With r2SCAN+U+rVV10, we obtain for LaCu$_2$MnFeTc$_3$O$_{12}$ (space group P1, #1) a ρ$_{calc}$ of 6.64 g/cm3 and an energy relative to competing phases of 10 meV/atom.